First-principles data

RhCu2 in P-3m1, (0001) surface by PET-MAD, on structures that it relaxed and DFT didn't (remark: on (0001), next to Cu) => H2 dissociation barrier starting from the gas-phase molecule, with energies and relaxed structures from a machine-learned interatomic potential 0.28 eV, MLIP transition-state energy for H2 dissociation on MLIP-relaxed structures 0.28 eV, machine-learned force field (MLFF) energy of side-by-side H2 dissociation products at MLFF-optimized geometries -0.75 eV
monoclinic YCu2O4(111) in C2/c by PET-MAD, on structures that it relaxed and DFT didn't (remark: on (111), with the saddle 0.09 eV below the gas) => H2 dissociation barrier starting from the gas-phase molecule, with energies and relaxed structures from a machine-learned interatomic potential 0.00 eV
monoclinic CaNi3Sb2(100) in C2/m by PET-MAD, on structures that it relaxed and DFT didn't (remark: on the second side of (100), with the saddle 0.29 eV below the gas) => H2 dissociation barrier starting from the gas-phase molecule, with energies and relaxed structures from a machine-learned interatomic potential 0.00 eV
In2Ta2NbSe6 in R32, (0001) surface by PET-MAD, on structures that it relaxed and DFT didn't (remark: on (0001), nearest to In) => H2 dissociation barrier starting from the gas-phase molecule, with energies and relaxed structures from a machine-learned interatomic potential 2.211 eV, activation energy for H2* dissociation (ML potential energies and geometries) 2.33 eV, MLIP transition-state energy for H2 dissociation on MLIP-relaxed structures 2.21 eV